Relaxed structures from a DFT study of SiBrI3 adsorbed on Si-terminated Mo5Si3(110)

They can include metastable forms and reference structures, such as a clean host or a free molecule. Learned potentials proposed many of the starting structures, and made any amorphous part.

A slab (BrI3Mo30Si25), relaxed in rev-vdW-DF2 with the first 21 atoms held:
59
Lattice="10.0396 0 0 -0.743 10.012 0 0 0 22.5" pbc="T T F"
Si 9.141 0.834 6
Si 7.344 2.503 6
Si 5.547 4.172 6
Si 3.75 5.84 6
Si 1.953 7.509 6
Si 0.156 9.178 6
Mo 6.842 0.161 7.01
Mo 1.4 1.508 7.01
Mo 3.248 3.498 7.01
Mo 7.846 4.845 7.01
Mo -0.346 6.835 7.01
Mo 4.251 8.183 7.01
Si 4.121 0.834 7.129
Si 0.527 4.172 7.129
Si 6.973 7.509 7.129
Mo 8.93 2.409 8.058
Mo 5.758 2.597 8.058
Mo 5.335 5.746 8.058
Mo 2.164 5.935 8.058
Mo 1.741 9.083 8.058
Mo 8.61 9.272 8.058
Mo 5.009 0.009 9.392
Si 0.778 0.837 9.382
Si 7.475 0.842 9.383
Mo 3.232 1.66 9.429
Si 3.869 4.169 9.382
Si 7.223 4.175 9.382
Mo 7.861 6.684 9.429
Si 0.277 7.504 9.382
Si 3.619 7.501 9.381
Mo 6.084 8.334 9.391
Mo 1.415 3.346 9.463
Mo -0.362 4.996 9.463
Mo 5.748 2.602 10.725
Mo 5.343 5.743 10.729
Mo 1.738 9.091 10.728
Mo 8.615 9.262 10.726
Mo 8.962 2.444 10.767
Mo 2.13 5.898 10.761
Mo 6.838 0.156 11.722
Si 4.194 0.767 11.744
Si 6.9 7.577 11.743
Mo 4.259 8.191 11.714
Mo 1.422 1.493 11.822
Mo 3.263 3.477 11.823
Mo 7.829 4.866 11.821
Mo -0.368 6.848 11.822
Si 0.526 4.171 11.91
Si 9.124 0.805 12.762
Si 7.316 2.484 12.762
Si 5.545 4.172 12.781
Si 3.768 5.861 12.764
Si 1.972 7.529 12.764
Si 0.158 9.176 12.782
I 2.567 2.27 14.262
I 8.518 6.066 14.262
Si 0.517 4.162 14.502
I 9.106 2.599 15.944
Br 1.777 5.518 15.889

A slab (BrI3Mo30Si25), relaxed in rev-vdW-DF2 with the first 21 atoms held:
59
Lattice="10.0396 0 0 -0.743 10.012 0 0 0 22.5" pbc="T T F"
Si 9.141 0.834 6
Si 7.344 2.503 6
Si 5.547 4.172 6
Si 3.75 5.84 6
Si 1.953 7.509 6
Si 0.156 9.178 6
Mo 6.842 0.161 7.01
Mo 1.4 1.508 7.01
Mo 3.248 3.498 7.01
Mo 7.846 4.845 7.01
Mo -0.346 6.835 7.01
Mo 4.251 8.183 7.01
Si 4.121 0.834 7.129
Si 0.527 4.172 7.129
Si 6.973 7.509 7.129
Mo 8.93 2.409 8.058
Mo 5.758 2.597 8.058
Mo 5.335 5.746 8.058
Mo 2.164 5.935 8.058
Mo 1.741 9.083 8.058
Mo 8.61 9.272 8.058
Mo 5.01 0.009 9.431
Si 0.768 0.829 9.383
Si 7.467 0.829 9.385
Mo 3.234 1.658 9.395
Mo 1.415 3.347 9.395
Si 3.878 4.179 9.383
Si 7.22 4.176 9.381
Mo -0.363 4.998 9.429
Si 0.275 7.508 9.381
Si 3.631 7.51 9.385
Mo 7.861 6.684 9.456
Mo 6.082 8.336 9.454
Mo 8.922 2.424 10.729
Mo 5.766 2.584 10.727
Mo 2.148 5.941 10.729
Mo 1.755 9.077 10.727
Mo 5.363 5.776 10.763
Mo 8.581 9.242 10.762
Mo 1.409 1.513 11.724
Mo 3.244 3.49 11.724
Si 0.602 4.102 11.749
Mo 6.82 0.178 11.83
Si 4.053 0.897 11.751
Mo 7.876 4.837 11.818
Mo -0.336 6.805 11.818
Mo 4.232 8.203 11.829
Si 6.961 7.52 11.872
Si 9.162 0.863 12.762
Si 7.348 2.51 12.79
Si 5.533 4.146 12.756
Si 3.722 5.817 12.762
Si 1.946 7.504 12.79
Si 0.18 9.193 12.756
Br 8.932 5.689 14.091
I 4.972 9.366 14.277
Si 7.021 7.463 14.432
I 5.672 5.869 15.918
I 8.509 8.924 15.922
